DFT results

- MgSn3O4 (Cm), +2.4% uniaxial strain along [001], other dimensions held: PBE+D3(BJ) average nearest-neighbor distance ⟨d_NN⟩ 2.103 Å, minimum first-shell coordination distance d_min of O 1.973 Å, maximum distance from O to its first-shell neighbors 2.748 Å
- NiAsSe3 (C2/m), +1.5% shear strain between [100] and [010]: rev-vdW-DF2 average nearest-neighbor distance ⟨d_NN⟩ 2.440 Å, minimum first-shell coordination distance d_min of Se 2.405 Å, maximum distance from Se to its first-shell neighbors 2.681 Å
- tetragonal YCaPS (P4/mmm, No. 123), at the lattice parameters of CaYAsS: DFT-PBEsol average nearest-neighbor distance ⟨d_NN⟩ 2.848 Å, average distance from the P site to its 6 nearest neighbors 2.849 Å
- tetragonal Sn2CuAgNi4 (P4/mmm, No. 123), ε_biax = -3% in the (100) plane, all other strains zero: DFT-PBE average nearest-neighbor distance ⟨d_NN⟩ 2.539 Å, minimum first-shell coordination distance d_min of Ni 2.514 Å, maximum distance from Ni to its first-shell neighbors 3.249 Å
- Ga2PAs (Cm), +1.6% uniaxial strain along [001], other dimensions held: DFT-PBEsol average nearest-neighbor distance ⟨d_NN⟩ 2.391 Å, minimum first-shell coordination distance d_min of Ga 2.354 Å, maximum distance from Ga to its first-shell neighbors 2.467 Å
- hexagonal In6Cu4K (P-6m2, No. 187), at the lattice parameters of KAu4In6: DFT-r2SCAN average nearest-neighbor distance ⟨d_NN⟩ 2.852 Å, average distance from the Cu site to its first coordination shell 2.834 Å
- Ca2Bi2Se5 (P-3m1), on the lattice of Pb2Bi2Se5: rev-vdW-DF2 average nearest-neighbor distance ⟨d_NN⟩ 2.938 Å, average distance from the Ca site to its 6 nearest neighbors 2.981 Å
- rhombohedral PtCdF6 (R-3, No. 148), at the lattice parameters of ZnPtF6: DFT-PBE average nearest-neighbor distance ⟨d_NN⟩ 1.990 Å, average distance from the Cd site to its 6 nearest neighbors 2.240 Å
- monoclinic SnI2 (C2/m, No. 12), at the lattice parameters of CoI2: rVV10 average nearest-neighbor distance ⟨d_NN⟩ 2.967 Å, average distance from the Sn site to its 6 nearest neighbors 2.981 Å
- monoclinic Ti3Nb5N8 (P2/m, No. 10), under uniaxial strain of -3% in the [010] direction, other dimensions fixed: DFT-PBEsol average nearest-neighbor distance ⟨d_NN⟩ 2.107 Å, minimum first-shell coordination distance d_min of Nb 2.145 Å, maximum distance from Nb to its first-shell neighbors 2.209 Å
- trigonal GaIn5Se5S (P3m1, No. 156), under uniaxial strain of +3% in the [1-100] direction, other dimensions fixed: PBE+D3(BJ) average nearest-neighbor distance ⟨d_NN⟩ 2.624 Å, minimum first-shell coordination distance d_min of Se 2.552 Å, maximum distance from Se to its first-shell neighbors 2.670 Å
- NbHfTe4, two-dimensional (2D) nanosheet: DFT-PBEsol average nearest-neighbor distance ⟨d_NN⟩ 2.812 Å, thickness between the outermost atoms 3.661 Å, cell parameter a 3.734 Å, lattice constant b 6.492 Å, average distance from the Te site to its 3 nearest neighbors 2.823 Å